First-principles data

InGaZnO4 (R3m) with Sb on 6.25% of the Ga sites (7.7×10²⁰ cm⁻³), crystal with Ga and Zn in separate layers, periodic array of neutral dopants, at the undoped r2SCAN lattice, site symmetry 3m by r2SCAN meta-GGA (remark: not checked against measurements; another form is close in energy, and other methods may prefer it) -> mean linear lattice strain if the cell were freed 0.357 %
In2O3 (cubic, Ia-3) with a substitutional Mn content of 9.5×10²⁰/cm³ (3.12% of In lattice sites), periodic array of neutral dopants, site beside 6 O, at the undoped r2SCAN lattice, site symmetry 2 by r2SCAN meta-GGA (remark: not checked against measurements; another form is close in energy, and other methods may prefer it) -> mean linear lattice strain if the cell were freed -0.187 %, linear lattice strain per dopant density -1.96 Å³, calculated change in the band gap from the dopants' lattice strain alone 0.032 eV
cubic BN (F-43m) containing 2.7×10²¹ cm⁻³ substitutional Si on N sites (3.12% site fraction), regular array of uncharged dopant atoms, r2SCAN-optimized cell of the undoped host, site point group 3m by r2SCAN meta-GGA (remark: not checked against measurements; another form is close in energy, and other methods may prefer it) -> mean linear lattice strain if the cell were freed 1.105 %, linear lattice strain per dopant density 4.16 Å³, calculated change in the band gap from the dopants' lattice strain alone -0.043 eV
wurtzite CdSe (P63mc) with Cl on 1.39% of the Se sites (2.4×10²⁰ cm⁻³), periodic array of neutral dopants, at the undoped r2SCAN+rVV10 lattice by r2SCAN meta-GGA (remark: not checked against measurements) -> mean linear lattice strain if the cell were freed 0.092 %, lattice strain along c if the cell were freed 0.130 %, lattice strain perpendicular to c if the cell were freed 0.074 %, linear lattice strain per dopant density 3.78 Å³, calculated change in the band gap from the dopants' lattice strain alone -0.008 eV